{"compound": "HfSnPtSeS5", "space_group": "P1", "method": "rVV10", "remark": "doubtful: the cell and its end members may not have kept one structure", "energy of mixing from HfSnPtS6 and HfSnPtSe6 in the P312 structure [meV/atom]": -3.849}